Calculated properties

subsurface S migration toward the Si-terminated (112) surface of tetragonal-phase MoSi2, 1.2 S atoms/nm², from its most stable site 2.15 to 4.3 Å deep to that up to 2.15 Å deep; RPBE on rescaled rev-vdW-DF2 geometries (remark: not checked against measurements; metastable, as a structure with a displaced host atom lies over 1 eV lower; the saddle leads to a state with a displaced host atom; not the effective barrier, as the route passes a lower minimum that would trap the atom); energy of the saddle point relative to the starting site, without zero-point energy 0.93 eV